DLPNO-CCSD(T)/CBS//B3LYP-D4 plus ωB97M-V/SMD solvation predicts that the aqueous cleavage of the Si-Cl bond of SiH2(SiH3)-Cl (a cluster model of silicon after a halogen's etch) by water (3 further explicit waters, in pure water, associative path) (remark: this method missed its lab check; the change with temperature is unreliable; rough, as its top isn't a saddle) has a per-bond log10 TST rate (rate in s⁻¹) in water alone at T = 80 °C of 6.3 and a per-bond log10 TST rate (rate in s⁻¹) in water alone at T = 160 °C of 6.1.
DFT (r2SCAN) predicts that an O atom (bonded to 1 In, 1 Ga and 1 Zn; 2.75 Å from the defect) at interstitial H (charge -1; as H on metal; nearest metals In at 1.8 Å, Ga at 2.6 Å, Zn at 2.7 Å, Zn at 2.7 Å and In at 2.7 Å) in amorphous In-Ga-Zn oxide (In:Ga:Zn = 2:1:1) (remark: not checked against measurements; a learned potential made the glass; usually not the lowest form at this charge; includes a lasting rearrangement of the glass; without the cell's charged background, about 0.2 eV higher per unit of positive charge; with the core hole its sign may differ) has an initial-state O 1s core-level shift (CLS) from the mean O binding energy in the defect-free film of 0.00 eV and a change in the atom's initial-state O 1s binding energy on introducing the defect of -0.12 eV.
ωB97M-V//ωB97X-D3(BJ) predicts that the gas-phase dissociation MoO2(acac)2⁻ → MoO(acac)2⁻ + O (acac: acetylacetonato) (remark: not checked against measurements; a ground state's spin is unsure) has a 0 K dissociation energy of 6.07 eV.
r²SCAN+rVV10 gives the reaction GaH(g) + NH2* → NH(GaH2)* (insertion in a surface bond) at a surface Al atom on AlN(0001) with H background coverage around the reaction site (H on three top atoms in four, a neighbouring Al bears H, 1.00 nm² cell) (remark: the surface rearranged as it relaxed) a transition-state interatomic distance of the Ga–N bond made in the reaction of 2.00 Å, a transition-state interatomic distance of the Ga–H bond made in the reaction of 1.60 Å, a TS bond length of the N–H bond that is cleaved of 1.65 Å and a lower bound on the magnitude of the imaginary frequency at the transition state of 1321 cm^-1.
ωB97M-V//ωB97X-D3(BJ) gives gaseous SnHEt3 (name: triethylhydridotin) a change in cation energy upon geometry optimization from the neutral structure of -0.90 eV.
DFT (r2SCAN) gives substitutional Fe on the Al site (Fe<sub>Al</sub>) in sapphire (alumina) (in its lowest form at each charge) (remark: not checked against measurements) a trap level E<sub>t</sub> − E<sub>v</sub> (+1/0) of 1.15 eV, a dε(+1/0)/dP, referenced to the VBM of 22 meV/GPa and a d[E<sub>C</sub> − ε(+1/0)]/dP of 28 meV/GPa.
r²SCAN+rVV10 predicts that the reaction Mo(CO)6 → MoC6O6(NH2)* (in which the surface's Si-N bond parts, with what it took from the surface in brackets) at a full inhibitor layer of butylamine (bound by BuNH2 → C4H11N*; 1.7 per nm²) on amorphous Si<sub>3</sub>N<sub>4</sub> film surface with NH<sub>2</sub> and NH site densities of 4.3 and 4.3 nm⁻², respectively (1.16 nm² cell) (remark: not checked against measurements; its edge-sharing tetrahedra may be unusually reactive; one patch of a glass that a learned potential made; the slab has a lower form) has a TS energy relative to separated reactants of 0.42 eV, a ΔE‡ (from the adsorbed state) of 1.01 eV, a ΔE‡ shift of the TS level by the inhibitor (inhibited − uninhibited, best site on each) of -0.57 eV and a ΔE<sub>r</sub> for forming the adsorbed products from the non-interacting reactants of -0.74 eV.
harmonic transition-state theory on RPBE//rev-vdW-DF2 predicts that the reaction AlH3F* → AlH3* + F* on Al-terminated γ-TiAl(110) (remark: the barrier may be far too high, as the path may not begin at the reactant's lowest pose) has a log10 of the site-normalized backward rate constant in s⁻¹ at unit coverages, 300 °C of 11.3.
rev-vdW-DF2 predicts that the reaction SiCl3I* → SiCl3* + I* on Si-terminated C54-TiSi2(111) precovered with 8.8 Si per nm² (1.36 nm² cell) (remark: not checked against measurements) has a reaction energy for separately adsorbed reactants and products of -0.81 eV.
r²SCAN-D4//ωB97X-D3(BJ) predicts that the gas-phase ion-pair formation e⁻ + Sn(O)Me → SnMe⁺ + O⁻ + e⁻ (remark: not checked against measurements) has a thermochemical threshold E<sub>th</sub>(0 K) of 9.33 eV.
rev-vdW-DF2//r²SCAN+rVV10 gives the reaction O-H* + MoO2Cl2 → O-MoO2Cl* + HCl at a full inhibitor layer of acetic acid (bound by AcOH + OH* → C2H3O2* + H2O; 3.9 per nm²), less one molecule per cell, on a-Ta<sub>2</sub>O<sub>5</sub> slab with 4.7 surface OH per nm² (1.27 nm² cell) (remark: not checked against measurements; one patch of a glass that a learned potential made; other bonds change too; the slab has a lower form) a ΔE<sub>r</sub> for forming the adsorbed products from the non-interacting reactants of -0.71 eV and a reaction energy between isolated reactants and isolated products of -0.44 eV.
transition-state theory on r²SCAN+rVV10 predicts that the reaction Hf(NMe2)4 → Hf(NMe2)3* + NMe2* (Hf(NMe2)4 = tetrakis(dimethylamido)hafnium) at a full inhibitor layer of aniline (bound by aniline + OH* → C6H6N* + H2O; 2.7 per nm²) on OH-terminated a-MoO<sub>3</sub> (4.1 OH/nm²) as a model for molybdenum native oxide (1.46 nm² cell, gas at 10 Pa) (remark: not checked against measurements; a structure isn't fully relaxed; from a constrained structure, not a true saddle; one patch of a glass that a learned potential made; the product can fall back, so it assumes a further step that takes 1 s; with estimated vibrations) has a log₁₀ of the net reaction rate per surface site (s⁻¹) at 150 °C, side reactions ignored of -2.2, a log₁₀ of the net reaction rate per surface site (s⁻¹) at 250 °C, side reactions ignored of -1.7 and a log₁₀ of the net reaction rate per surface site (s⁻¹) at 350 °C, side reactions ignored of -3.2.
a mean-field microkinetic model on rev-vdW-DF2 (worse than guessing on published processes) predicts that thermal ALD of CoSi2 on Si-terminated CoSi2(111) from Co(CH2CHCH2)(CO)3, then SiH4 (doses: 10 Pa for 2 s then 100 Pa for 10 s, with 5 s purges) (remark: this model missed its lab check; growth from the precursor alone may be false; the model has no sink for the precursor's carbon, so any that stays limits growth; self-limited growth, with solid SiC favoured) has a net growth per cycle of cobalt at a deposition temperature of 100 °C of 0.91 atoms/nm² and a net growth per cycle of silicon at a deposition temperature of 100 °C of 1.8 atoms/nm².
LAK on r²SCAN geometries gives an O atom (bonded to 3 In and 1 Zn; 2.77 Å from the defect) at an O vacancy holding two H (charge 0; as two H on metals; the missing O was bonded to 2 In and 1 Zn; nearest metals Zn at 1.9 Å, In at 2.0 Å, In at 2.1 Å, In at 3.1 Å and In at 3.4 Å) in amorphous In-Zn oxide (In:Zn = 1:1) (remark: such values missed their lab check; a learned potential made the glass; includes a lasting rearrangement of the glass) a ¹⁷O quadrupolar coupling constant C_Q of -1.99 MHz.
PBE0-D3(BJ)//ωB97X-D3(BJ) gives the gas-phase electron-impact dissociative ionization WBr<sub>2</sub> + e⁻ → Br⁺ + WBr + 2e⁻ (remark: not checked against measurements) a thermochemical threshold E<sub>th</sub>(0 K) of 15.63 eV.
HSE06 (relaxed in HSE06) gives N on O's site in amorphous Ga-Zn oxide (Ga:Zn = 5:1) (at an O site originally bonded to Ga at 1.84 Å, Ga at 1.86 Å, Zn at 2.03 Å) (remark: a learned potential made the glass; not checked against measurements, and a related check on crystals missed; one site in one model) a trap depth E<sub>c</sub> − E<sub>t</sub> (+1/0) of 1.79 eV, a trap depth E<sub>c</sub> − E<sub>t</sub> (0/−1) of 1.68 eV, a trap level E<sub>t</sub> − E<sub>v</sub> (+1/−1) of 1.92 eV, a trap level E<sub>t</sub> − E<sub>v</sub> (+1/0) of 1.87 eV and a trap level E<sub>t</sub> − E<sub>v</sub> (0/−1) of 1.98 eV.